Simulation summary

Task: estimate the DFT-r2SCAN result for an In atom (bonded to 5 O at 2.07 to 2.16 Å) in low-density a-InGaZnO<sub>4</sub> (ρ = 5.53 g/cm³) (defect-free, quenched sample 4) (remark: such values missed their lab check, which had only other elements; a learned potential made the glass).
Answer: quadrupole coupling C_Q of ¹¹⁵In 260 MHz and field-gradient asymmetry η 0.46